{"formula": "TlVF₈", "sg": "#38", "case": "+2% uniaxial strain along [001]", "xc": "GGA-PBEsol", "effective mass of electrons [mₑ]": 0.50}
{"formula": "Zr₃W₃Ir₂", "sg": "#25", "case": "on the lattice of Zr3Nb3Ir2", "xc": "GGA-PBEsol", "calculated VBM–CBM gap [eV]": 0.0}
{"formula": "InYAl₂N₄", "sg": "#156", "case": "-1.5% biaxial strain in the (0001) plane", "xc": "GGA-PBEsol", "remark": "without LO-TO splitting", "highest phonon wavenumber at q = 0 (without LO–TO splitting) [1/cm]": 784}
{"formula": "Sb₂B₃N₅", "sg": "#119", "case": "on the lattice of Al2B3N5", "xc": "r²SCAN", "density of states N(E) averaged over approximately E_F ± 0.2 eV [states/eV per atom]": 0.096}
{"formula": "Sb₃Ga₃P₂As₄", "sg": "#156", "xc": "r²SCAN", "remark": "doubtful: it relaxed to a cell whose proportions differ from the given one's by over 8%", "E_f [eV/atom]": 0.0}
{"formula": "ScGaB₂O₆", "sg": "#148", "xc": "SevenNet-0 (machine-learned potential)", "remark": "without LO-TO splitting", "highest phonon wavenumber at q = 0 (without LO–TO splitting) [1/cm]": 1179}
{"formula": "Pt₆GaSn", "sg": "#225", "xc": "r²SCAN", "a-axis length [angstrom]": 7.945, "ρ_calc [g/cm3]": 18.00, "⟨d_NN⟩ [angstrom]": 2.809, "minimum distance from Pt to its nearest neighbors [angstrom]": 2.809, "first-shell Pt bond distance (max.) [angstrom]": 2.809}
{"formula": "C₂F₆Hg₂O₆S₂", "sg": "#2", "xc": "HSE06+D3(BJ)", "calculated VBM–CBM gap [eV]": 5.0}